Compound & Symmetry & Case & Method & Result \\
\hline
Bi$_6$Mn$_5$Lu & #164 & - & DFT (r2SCAN) & heat of formation 0.01 eV per atom \\
PdMnNa$_2$F$_6$ & #14 & - & r2SCAN+U & max. atomic moment 4.14 Bohr magnetons; μ_0M_s 0.27 T; FM stabilisation energy against the most favourable competing order 32 meV per magnetic atom \\
NiBa$_2$Cs$_7$ & #12 & NM calculation & DFT (r2SCAN) & heat of formation 0.07 eV per atom \\
fergusonite NbYO$_4$ & - & - & DFT (r2SCAN) & −ΔE$_{rxn}$ with Si(s) 1.06 eV per Si atom; first-step mass gain due to Si uptake 11.9 % \\